Q: What does r²SCAN+rVV10 give for a (110)-oriented surface of Ir3Ni (P4/mmm) (5.7 Å film)?
A: The workfunction is 5.44 eV.

Q: What does optPBE-vdW give for Cl substituting for S (site 2 of 4) in a sheet of Hf4ZrS8Te2 (1 in 24)?
A: The workfunction is 5.12 eV.

Task: estimate the DFT-PBEsol result for a (110)-oriented surface of Ge3Se4 (C2/m) (7.1 Å film).
Answer: workfunction 5.00 eV

Q: What does HSE12s+SOC give for a (010)-oriented surface of SrPt2InSb (P21/m) (9.0 Å film) (remark: doubtful: the cells may differ in a second way, such as a distortion that only some of them made, so their differences needn't come from the stated change)?
A: The workfunction is 3.86 eV.

Task: estimate the DFT-r2SCAN result for a (100)-oriented surface of PtNi2Ga (I-4m2) (3.7 Å film).
Answer: workfunction 4.94 eV

Task: estimate the DFT-HSE06 result for a (010)-oriented surface of ScNiGa2 (Cmcm) (14.2 Å film).
Answer: workfunction 3.43 eV

Q: What does r²SCAN+rVV10 give for a (100)-oriented surface of VCr8 (I4/mmm) (8.5 Å film) (remark: doubtful: a missing or small moment may come from starting with too little spin, or none)?
A: The workfunction is 4.41 eV.

Q: What does DFT-PBEsol give for a (100) film of LaPdAuGe2 (about 9 Å thick (on the ordered crystal's own axes), with Ag for the outermost Au)?
A: The workfunction is 4.12 eV.

Task: estimate the DFT-r2SCAN result for the (110) surface of Ag7Cu3 (P4/mmm) (6.0 Å film).
Answer: workfunction 4.35 eV

Task: estimate the DFT (LDA) result for a (10-10)-oriented surface of C14 NbMn2 (4.1 Å film) (remark: doubtful).
Answer: workfunction 3.92 eV

Q: What does DFT-PBEsol give for a (001)-oriented surface of Au5Zn2Al2 (C2/m) (10.4 Å film)?
A: The workfunction is 4.58 eV.

Task: estimate the SCAN+rVV10 result for the (11-20) surface of BaGaAl (P-6m2) (13.3 Å film).
Answer: workfunction 3.23 eV

Task: estimate the DFT-HSE06 result for a (110)-oriented surface of ordered LaIn0.5Ga0.5 (Fm-3m) (10.8 Å film).
Answer: workfunction 2.85 eV

Task: estimate the DFT-PBEsol result for a (10-10)-oriented surface of TiNiSi (P-62m) (20.9 Å film).
Answer: workfunction 3.69 eV

Task: estimate the DFT (LDA) result for the (11-20) surface of PtPd2Te6 (R-3) (10.5 Å film).
Answer: workfunction 5.21 eV

Q: What does optB88-vdW give for a film with its surfaces parallel to the (11-20) planes of CaZrP2 (about 9 Å thick (on the ordered crystal's own axes), with Ba for the outermost Ca)?
A: The workfunction is 2.99 eV.

Task: estimate the BEEF-vdW result for a film with its surfaces parallel to the (0001) planes of vanadium (about 11 Å thick, with Mn for the outermost V).
Answer: workfunction 4.57 eV

Q: What does DFT-HSE06 give for a (110)-oriented surface of ScZrIrAg (F-43m) (4.7 Å film)?
A: The workfunction is 3.62 eV.

Task: estimate the DFT-r2SCAN result for a (010)-oriented surface of Ca2Pd2Ga (C2/c) (8.5 Å film).
Answer: workfunction 3.25 eV

Task: estimate the DFT-PBEsol result for the (100) surface of CaRhSb2 (P4/nmm) (8.6 Å film).
Answer: workfunction 3.84 eV

Q: What does DFT-PBEsol give for a (110)-oriented surface of Sc8C2O (C2/m) (16.8 Å film)?
A: The workfunction is 3.05 eV.

Q: What does MGGAC give for a (10-10)-oriented surface of Y3RhIn2Al3 (P-62m) (12.3 Å film)?
A: The workfunction is 3.63 eV.

Task: estimate the DFT-HSE06 result for a (010)-oriented surface of Y2FeNiGe4 (Amm2) (6.1 Å film) (remark: doubtful: the cells may differ in a second way, such as a distortion that only some of them made, so their differences needn't come from the stated change).
Answer: workfunction 4.21 eV

Task: estimate the DFT-r2SCAN result for a (10-10)-oriented surface of Ca2Au3Zn6 (P-62m) (6.6 Å film).
Answer: workfunction 3.66 eV